Computed values

HSE06@PBE run on HgSiO3 in C2/m finished: calculated band gap = 2.26 eV
SevenNet-l3i5 (machine-learned potential) run on Pt4PbBi2Sb in Pmm2 finished: volume = 23.0 Å³/atom